Calculated properties

Ag self-diffusion along the Σ11 (113)[1-10] symmetric tilt grain boundary in fcc Ag
functional: DFT-r2SCAN
remark: this method missed its lab check
migration barrier of the Ag vacancy (along [1-10]): 0.19 eV
migration barrier of the Ag vacancy (along [33-2]): 0.56 eV
migration barrier of the Ag self-interstitial (along [1-10]): 0.35 eV